Sn2SeBr2 (space group P-3m1) by r2SCAN+rVV10 → density 5.10 g/cm³, atomization energy per atom 3.15 eV per atom
K2PdH4 (space group I4/mmm) by r2SCAN → magnetic moment per atom 0.00 Bohr magnetons per atom
YTh2Pd2 (space group R-3) by r2SCAN → density 9.84 g/cm³, decomposition energy ΔE_d (compound minus competing phases) 80 meV/atom, atomization energy per atom 5.45 eV per atom, DOS at the Fermi level 1.10 per eV per atom
Ti2Hg2C (space group P-3m1) by r2SCAN → mean atomic volume 16.1 Å³/atom
PbPtTe (space group P213) by r2SCAN → magnetic moment per atom 0.00 Bohr magnetons per atom
Pt5GaAs (space group P4/mmm) by r2SCAN → density 16.88 g/cm³, decomposition energy ΔE_d (compound minus competing phases) 19 meV/atom, atomization energy per atom 5.26 eV per atom, DOS at the Fermi level 0.16 per eV per atom
calcium metagermanate (CaGeO3) (space group R-3c) by PBEsol, harmonic → minimum PBEsol ω_opt at Γ (< 0 if imaginary) 54 cm⁻¹, highest zone-centre vibrational frequency in PBEsol neglecting LO–TO splitting 780 cm⁻¹, min ω_ph(q) over cell-doubling q (PBEsol, < 0 if imaginary) 83 cm⁻¹, PBEsol minimum phonon frequency ω_min (negative if imaginary, otherwise set to 0) 0 cm⁻¹, PBEsol highest phonon frequency ω_max 780 cm⁻¹, ⟨ω_ph⟩ from PBEsol 345 cm⁻¹
AlGeO3 (space group P-31m) by r2SCAN+rVV10 with independent particles and G0W0's gap, at 230 nm → refractive-index anisotropy Δn at 230 nm (when below the direct energy gap) 0.109, sub-direct-gap refractive index n(230 nm) 1.89
scheelite-type yttrium orthovanadate, temperature: 600 by Boltzmann equation in PET-MAD, on a structure that the potential relaxed and DFT didn't → direction-averaged lattice thermal conductivity at 600 K from the phonon BTE with a machine-learning interatomic potential 4.08 W/(m K), lattice thermal conductivity along the most conductive direction at 600 K from the Boltzmann transport equation with a machine-learned potential 4.46 W/(m K), lowest principal lattice thermal conductivity (LTC) at 600 K from a phonon BTE calculation with a machine learning potential (MLP) 3.31 W/(m K), ratio of maximum to minimum directional lattice thermal conductivity at 600 K from the Boltzmann transport equation with a machine learning interatomic potential 1.35, mean lattice contribution to the thermal conductivity at 600 K with all elements monoisotopic (Boltzmann equation, machine-learnt potential) 4.08 W/(m K), MLIP-BTE average phonon linewidth normalized by frequency at 600 K 3.4 %
SbAs3S6 (space group P-1) by r2SCAN+rVV10 → density 3.68 g/cm³, decomposition energy ΔE_d (compound minus competing phases) 10 meV/atom, atomization energy per atom 3.24 eV per atom
S2I2 (space group Aea2) by r2SCAN (remark: without LO-TO splitting) → top zone-centre optical mode 498 cm⁻¹
Na2AgSb (space group Cmcm) by r2SCAN → optical dielectric constant 10.38
Cs3Ga8Sn (space group I-4m2) by PBEsol → coherence length ξ of the defect-free superconductor 84 nm, λ_ep⟨(ħω)²⟩ 105 meV², superconducting gap variation over the Fermi surface 26 %, London magnetic penetration depth of the defect-free crystal 97 nm, ω_ln 7.7 meV
SnCl3F (space group P63/m) by r2SCAN → principal EFG component V_zz at Cl 26.23 10²¹ V/m², EFG asymmetry parameter η at Cl 0.08, chlorine-35 nuclear quadrupole resonance (NQR) frequency 25.94 MHz, ³⁵Cl nuclear quadrupole coupling constant 51.82 MHz
LiMnSb (space group P4/nmm) by r2SCAN → electron density-of-states effective mass 1.29 m_0, smallest principal value of the conduction-band effective mass tensor 0.60 m_0, heaviest principal electron mass 0.97 m_0, vertical energy gap from the conduction band edge to the next band up 0.00 eV, density of states effective mass of holes m_dh 1.72 m_0, hole effective mass in the lightest direction 0.66 m_0
Ba2SbTe2F3 (space group P3m1) by r2SCAN+rVV10 → density 5.61 g/cm³, decomposition energy ΔE_d (compound minus competing phases) 49 meV/atom, atomization energy per atom 4.50 eV per atom